[TASK] interstitial O atom in the vicinity of the a-SiO₂/a-InGaZnO₄ interface, 1.2 Å into the amorphous InGaZnO4 from interface 1, bonded to 1 In + 1 O at charge +2, bonded to 2 Ga + 1 In at charge -2 (remark: one site in one model; the glass itself may hold the carrier; the defect moves or rebonds away from this site; not converged with the cell's size; the same calculation in HSE06 missed its lab check): Et − Ev (0/-2), a-InGaZnO₄ = 0.93 eV
[DFT (r2SCAN)] nitrogen substituting for oxygen near the interface of amorphous Al₂O₃ on amorphous InGaZnO₄, 6.6 Å into the amorphous InGaZnO4 from interface 2 (remark: one site in one model; one charge is only metastable; the glass itself may hold the carrier; includes a wider rearrangement of the stack; an unsure charge correction; the same calculation in HSE06 missed its lab check): Et − Ev (+4/+3), a-InGaZnO₄ = 1.77 eV